Computed values

compound & space group & system & theory & remark & result \\
\hline
GaN & - & Sn–B complex (SnGa–BGa), charge +1, C1 symmetry, local vibrational mode: the 5th highest of 7, in a phonon gap & r²SCAN & its lab check passed, but had no case like this & harmonic wavenumber 466 cm-1; harmonic wavenumber (¹⁰B in place of ¹¹B at the defect's B) 471 cm-1 \\
NH2NH adsorbed on Mo(321) precovered with 1.8 acac per nm² & - & 1.67 nm² cell, acac: acetylacetonate & optB88-vdW//rev-vdW-DF2 & the same calculation in rev-vdW-DF2 missed its lab check on clean surfaces; the layer has a lower arrangement that the search missed; the clean surface's cell may differ in width & change in adsorption energy from the clean surface (positive if weaker) 0.13 eV \\
4H-SiC & P63mc & Fe on Si's site, 4H polytype, hexagonal (h) Si site, charge +2, 2 unpaired electrons, no free-carrier scattering, 1e20 defects/cm³ & HSE06 (partly with r2SCAN force constants) + T-matrix and Boltzmann transport & the same calculation in r2SCAN missed its lab check on dopants that give free carriers; the defect's scattering is probably a little low; leaves out scattering by the defect's spin or reorientation; from a small supercell, whose images affect the defect strongly & mean phonon-defect scattering rate (2 THz) 0.26 ns⁻¹; mean phonon-defect scattering rate (3 THz) 1.5 ns⁻¹; mean phonon-defect scattering rate (4 THz) 6.0 ns⁻¹; mean phonon-defect scattering rate (6 THz) 180 ns⁻¹; mean phonon-defect scattering rate (8 THz) 110 ns⁻¹; mean phonon-defect scattering rate (12 THz) 100 ns⁻¹ \\
BaF2(s) & Fm-3m & etch reaction BaF2(s) + CH3OH(g) → BaF(OCH3)(g) + HF(g) & rev-vdW-DF2//r2SCAN+rVV10 & only r2SCAN+rVV10 has a lab check's verdict & overall reaction energy per atom removed 4.41 eV \\
SiH3CH3 adsorbate on the CoSi(100) slab with mixed Co–Si termination and a pre-existing Cl adlayer of 8.5 atoms/nm² & - & surface cell area 1.17 nm² & r2SCAN+rVV10//rev-vdW-DF2 & the same calculation in rev-vdW-DF2 missed its lab check on clean surfaces; the surface itself rearranges; it may split as it lands; the slab's lower magnetic state isn't used; it binds differently on the clean surface & change in adsorption energy from the clean surface (positive if weaker) 1.20 eV \\
AlN & - & vacancy–Zr complex (VAl–ZrAl), charge +1, spin 3/2, about Cs symmetry, nucleus: Zr with 5 N at 1.96 to 2.93 Å, part of the defect, 4.45 Å from the atom with the most spin & r2SCAN on HSE06 geometries & the ground state is unsure; the isotropic part is numerically unsure by about 3 MHz; the isotropic part lacks core polarization; in a test radical the isotropic part was over 25% off the all-electron value & isotropic ⁹¹Zr hyperfine coupling a 1.60 MHz \\
m-ZrO2 & - & Se on the O site (SeO), on O bonded to 4 Zr at 2.21 Å on average, magnetization 0 μB per cell at charge +6 and 1 μB per cell at charge +5, not the lowest-energy form at charge +6 & HSE06 & it has rearranged away from the named sites; one charge is never the lowest (negative U); an unsure charge correction; other motions may carry the capture; the carrier changes its orbital on the way; one vibration describes it poorly; such barriers missed their lab check, and real ones can be far lower & Marcus capture barrier (electron capture at charge +6) 0.35 eV \\
substitutional Zr on the Ni site 3.8 Å below the Ni-terminated δ-Ni2Si(100) surface & - & indexed with b < a < c & r2SCAN+rVV10 on rescaled rev-vdW-DF2 geometries & the same calculation in rev-vdW-DF2 missed its lab check on pure metals; the clean slab may be magnetic; a whole plane shifted sideways, so it may depend on the slab's size & substitution energy (Zr taken from solid Zr, Ni returned to ferromagnetic solid Ni) 1.24 eV \\
α-cristobalite SiO2(101) surface with 4.9 single silanol groups/nm² & - & reaction O-Ta(NtBu)(NEtMe)2* + H2O → O-Ta(NtBu)(NEtMe)(OH)* + HNEtMe (co-reactant's ligand exchange; following O-H* + Ta(NtBu)(NEtMe)3 → O-Ta(NtBu)(NEtMe)2* + HNEtMe; the grafted Ta is bonded to one O of the surface), 1.63 nm² supercell & transition-state theory on RPBE//r2SCAN+rVV10 & r2SCAN+rVV10 missed its lab check on barriers; a higher saddle may lie on the way; a lower path may exist; the reference surface relaxed to a lower form & log10 of the rate of crossing the barrier in s⁻¹ (from the gas at 1 Torr, per free site, 100 °C) -4.3; log10 of the rate of crossing the barrier in s⁻¹ (from the gas at 1 Torr, per free site, 200 °C) -3.3; log10 of the rate of crossing the barrier in s⁻¹ (from the gas at 1 Torr, per free site, 300 °C) -2.6; log10 of the rate of crossing the barrier in s⁻¹ (from the gas at 1 Torr, per free site, 400 °C) -2.1; log10 of the rate constant of crossing the barrier in s⁻¹ (from the adsorbed state, 100 °C) 4.3; log10 of the rate constant of crossing the barrier in s⁻¹ (from the adsorbed state, 200 °C) 5.8 \\
HfZrO4 & Pc, No. 7 & Y–N complex (YZr–NO), polar orthorhombic phase, Hf and Zr in alternate (001) planes, charge 0, on the O site with 2 Hf at 2.04 to 2.13 Å and 1 Zr at 2.17 Å, atom: Y with 7 O at 2.16 to 2.99 Å and 1 N at 2.41 Å, part of the defect & HSE06 ΔSCF on r2SCAN geometries & such values missed their lab check, which had only other elements & core-level Y 3d binding-energy shift (relative to Y on Hf's site at charge -1) 0.18 eV \\
aqueous cleavage of the Ge-H bond of GeH3-H by HF with H3O⁺ & - & reactants plus 3 explicit H2O, preformed etchant complex conc. 1 M, direct non-adduct route & PBE0-D3(BJ)/SMD//B3LYP-D4 & this method missed its lab check & Gibbs energy of the reactant complex relative to the separated reactants (25 °C) 24.9 kJ/mol; Gibbs energy of the transition state relative to the separated reactants (Ge-F forms, Ge-H breaks and 3 H transfers, 25 °C) 128.1 kJ/mol; Gibbs energy of the product complex relative to the separated reactants (25 °C) 20.4 kJ/mol \\
RhCl(CO)* dissociation to RhCl* + CO* on CO-precovered Rh(211) (5.6 CO nm⁻²) & - & surface cell area 1.07 nm² & rev-vdW-DF2 & this method missed its lab check on clean surfaces' barriers; the saddle has no imaginary mode on a rigid slab; the saddle is mainly another motion than the bond's breaking & reverse activation barrier from the separately adsorbed products 0.15 eV; energy of the transition state less that on the clean surface, both relative to the gas 0.41 eV \\
ZnO & - & vacancy–Cu complex (VO–CuZn), μ_tot(q = +2) = 1 μB, μ_tot(q = +1) = 0 μB & DD-r2SCAN & such values missed their lab check & vertical emission energy if radiative (electron capture at charge +2) 0.30 eV; vertical photoionization energy (electron release from charge +1) 2.05 eV; vertical emission energy if radiative (hole capture at charge +1) 1.30 eV; vertical photoionization energy (hole release from charge +2) 3.05 eV \\
Ge dangling bond back-bonded to two Ge and one O near the GeO2/Ge(001) interface & - & 0.9 Å into the Ge from interface 1, total charge 0, reaction: Ge• + HF → Ge-F + H & r²SCAN & one path at one site in one model; an end point may not be fully relaxed; not checked against measurements & reaction energy from separated reactants to separated products 1.31 eV \\
gaseous Mo(NCMe)2 & - & name: bis(acetonitrile)molybdenum & ωB97X-D3(BJ) & - & Hirshfeld charge on the Mo atom 0.56 e; Hirshfeld charge on each acetonitrile ligand -0.28 e; Hirshfeld spin population on the Mo atom 1.94; Hirshfeld spin population on each acetonitrile ligand 0.03 \\
Ta2C & P-3m1 & B trapped at a vacancy of C, B next to 6 Ta & r²SCAN & - & Bader charge of B -1.69 e; Bader volume of B 11.2 Å³ \\
polar Pca2₁ phase of ZrO2 with 12.5 cat.% Gd and compensating vacancies on 3.12% of O sites & - & polar-phase (111) in-plane lattice, ε∥ = 0%, this phase in its lowest-energy epitaxial orientation, single quasirandom Zr28Gd4O62 supercell & PBEsol & not checked against measurements & shortest edge of the pseudocubic cell 5.104 Å; middle edge of the pseudocubic cell 5.160 Å; longest edge of the pseudocubic cell 5.274 Å \\
SiO2/Si0.5Ge0.5(001) system with the in-plane lattice parameter fixed to that of Si & - & Si atom (bonded to 1 H at 1.46 Å and 3 O at 1.63 to 1.65 Å; bonded to the added H; 2.0 Å into the amorphous SiO2 from the interface) at interstitial H (charge -1; 2.0 Å into the amorphous SiO2 from the interface) in a stack & HSE06 ΔSCF & atoms' shifts narrowly missed their lab check; one small model of the interface; the alloy is an ordered stand-in; the frozen core made Si's shifts 12% too large in test molecules & core-level Si 2p binding-energy shift (relative to the same atom without the defect) -0.42 eV \\
the reaction AlH(CH3)2* → Al(CH3)2* + H* on Al-terminated RuAl(100) precovered with 14.9 Al per nm² & - & 1.07 nm² cell & harmonic transition-state theory on optB88-vdW//rev-vdW-DF2 & the same calculation in rev-vdW-DF2 missed its lab check on clean surfaces' barriers; the barrier may be too high, as the path starts above the reactants' lowest state; the layer is metastable & log10 of the forward rate constant in s⁻¹ (200 °C) 8.7; log10 of the forward rate constant in s⁻¹ (300 °C) 9.4; log10 of the forward rate constant in s⁻¹ (400 °C) 9.8; log10 of the backward rate constant in s⁻¹ (300 °C, per site at unit coverages) 10.0; log10 of the reaction probability per collision from the gas (300 °C) 0.0 \\
reaction of gaseous ZrI4 with 4 SiH4(g) to give solid ZrSi2, 2 SiI2(g) and 8 H2(g) & - & - & optB88-vdW//rev-vdW-DF2 & this method missed its lab check, putting depositions too far uphill & electronic reaction energy 2.96 eV; reaction free energy with each gas at 1 bar (200 °C) -0.09 eV; reaction free energy with each gas at 1 bar (300 °C) -0.66 eV; reaction free energy with each gas at 1 bar (400 °C) -1.25 eV \\
individual Na atom on an uncovered TaC(100) substrate & - & - & rev-vdW-DF2 & the same calculation in r2SCAN+rVV10 missed its lab check on metal adatoms; the program warned about an electronic state & adsorption energy from the free atom (negative if bound) -1.248 eV \\
bixbyite In2O3 & Ia-3, No. 206 & Ti–C complex (TiIn–CO), charge +2, C1 symmetry, local vibrational mode: the highest of 2, mainly a stretch of O-C & HSE06 at r2SCAN's lattice & its lab check passed, but had no case like this & harmonic wavenumber 1110 cm-1 \\
gas-phase ligand exchange Ir(hfac)(CO)2 + BH3 → IrH(CO)2 + BH2OC(CF3)(CHC(CF3)(O)) & - & hfac: hexafluoroacetylacetonate & ωB97M-V//ωB97X-D3(BJ) & not checked against measurements & reaction enthalpy at 298 K 32.2 kJ/mol; Gibbs energy of reaction at 100 °C and 1 bar 14.1 kJ/mol; Gibbs energy of reaction at 200 °C and 1 bar 8.6 kJ/mol; Gibbs energy of reaction at 300 °C and 1 bar 3.0 kJ/mol; Gibbs energy of reaction at 400 °C and 1 bar -2.7 kJ/mol \\
low-density amorphous InGaZnO4 (4.75 g/cm³) & - & O atom (bonded to 1 In, 2 Ga and 1 Zn; 2.88 Å from the defect) at an O vacancy with one H 4.1 Å away (charge +1; as H on metal; the missing O was bonded to 2 Ga and 1 Zn; the metals nearest to the vacant site are Zn at 2.0 Å, Ga at 2.5 Å, Ga at 3.3 Å, In at 3.6 Å and In at 3.7 Å) & LAK on r2SCAN geometries & such values missed their lab check; a learned potential made the glass; includes a lasting rearrangement of the glass & quadrupole coupling C_Q of ¹⁷O 1.09 MHz \\